Simulation summary

formula  case  theory  remark  defect level (+1/-1) above E_V of a-Al2SiO5 [eV]  (+1/-1) charge transition level below the CBM of amorphous Al2SiO5 [eV]
an N vacancy near the interface of Al2SiO5 on GaN(0001)  6.1 Å into the GaN from interface 2, the N face, (000-1), of GaN against Al2SiO5, at a site bonded to 4 Ga  HSE  one site in one model; one charge is only metastable; this method missed its lab check  4.25  1.47